Computed values

We ran r2SCAN+rVV10 on tetrakis(dimethylamido)hafnium adsorbed on a full inhibitor layer of (dimethylamino)trimethylsilane (bound by SiMe3(NMe2) → SiC3H9* + C2H6N*; 1.3 per nm²) on clean (001) surface of C54-type TiSi₂ (A = 1.57 nm² per cell) (remark: the slab has a lower form) and found that its minimum interatomic distance between H of the adsorbed molecule and C of the inhibitor layer is 2.58 Å, its precursor Hf height above the top non-hydrogen atom of the undisturbed layer is 2.7 Å and its Q_Bader(adsorbate) is -0.03 e.
When a C atom (in C8H21N2Si; bonded to N and 3 C; C-N 1.48 Å, C-C 1.52 to 1.53 Å) of reacted SiH2(NHtBu)2 (split into C8H21N2Si (on Co and Si) and H (on Co and Si)) on adsorbate-free CoSi₂(111) cut to expose an intact Si-Co-Si sandwich layer (at a coverage of 0.91/nm²) is calculated with r2SCAN on r2SCAN+rVV10 geometries (remark: other products may be lower), the ground-state partial charge on C from Bader analysis is 0.43 e.
When the gas-phase dissociative electron attachment e⁻ + Rh(acac)(cod) → Rh(acac)⁻ + cod (acac: acetylacetonato, cod: 1,5-cyclooctadiene) is calculated with PBE0-D3(BJ)//ωB97X-D3(BJ) (remark: not checked against measurements; a ground state's spin is unsure), the thermochemical reaction threshold ΔE(0 K) is 3.19 eV.
When Mo(CO)6 adsorbed on amorphous WO3 with 4.1 OH per nm² (a model of tungsten's native oxide) (1.46 nm² cell) is calculated with r2SCAN+rVV10 (remark: not checked against measurements; one patch of a glass that a learned potential made), the molecular E_ads, negative for exothermic adsorption is -0.63 eV.